crystal; system; method; remark; result
gaseous RuMeCl2; name: dichloro(methyl)ruthenium; r2SCAN-D4//ωB97X-D3(BJ); "not checked against measurements; a ground state's spin is unsure"; ionization energy (adiabatic) 8.85 eV
gaseous IrI; name: iridium monoiodide; ωB97M-V//ωB97X-D3(BJ); "not checked against measurements; includes a large, rough spin-orbit shift; the ion may have a lower form"; ionization energy (adiabatic) 8.65 eV
gaseous SiMe(iPr); name: isopropyl(methyl)silicon; ωB97M-V//ωB97X-D3(BJ); not checked against measurements; ionization energy (adiabatic) 7.51 eV
gaseous CCl3CH2; -; ωB97M-V//ωB97X-D3(BJ); not checked against measurements; adiabatic ionisation potential (AIP) for forming the rearranged cation 7.54 eV